Computed values

thermal ALD of IrSi on Si-terminated IrSi(011) (axes b < a < c) from Ir(C2H4)2Cp, then SiHCl3, then H2, doses: 10 Pa for 2 s then 100 Pa for 10 s then 100 Pa for 10 s, with 5 s purges | a mean-field microkinetic model on rev-vdW-DF2 (worse than guessing on published processes) (remark: this model missed its lab check; growth from the precursor alone may be false; the model has no sink for the precursor's carbon, so any that stays limits growth; no growth of IrSi; that may be false, as this functional puts deposition too far uphill) | net Ir gain per ALD cycle at a substrate temperature of 100 °C 0.00 atoms/nm² | net Si gain per ALD cycle at a substrate temperature of 100 °C 0.00 atoms/nm²
Ir growth on Ir(111) by thermal ALD, half-cycle A: Ir(CH₂CHCH₂)₃, half-cycle B: CH₃OH, doses: 10 Pa for 2 s then 100 Pa for 10 s, with 5 s purges | a mean-field microkinetic model on RPBE//rev-vdW-DF2 (worse than guessing on published processes) (remark: this model missed its lab check; the precursor already loosens a ligand as it lands; the model has no sink for the precursor's carbon, so any that stays limits growth; no growth of Ir; that may be false, as this functional puts deposition too far uphill) | net Ir gain per ALD cycle at a substrate temperature of 100 °C 0.00 atoms/nm² | net Ir gain per ALD cycle at a substrate temperature of 200 °C 0.00 atoms/nm² | net Ir gain per ALD cycle at a substrate temperature of 300 °C 0.00 atoms/nm² | net Ir gain per ALD cycle at a substrate temperature of 400 °C 0.00 atoms/nm²